DFT results

an O vacancy near the interface of SiO2 on the polar faces of 4H-SiC (model 3), 3.2 Å into the amorphous SiO2 from interface 1, the Si face, (0001), of 4H-SiC against SiO2, at a site bonded to 2 Si
functional: DFT-HSE06
remark: one site in one model; shallow levels aren't counted
stable charge across the gap of 4H-SiC: 0.00 e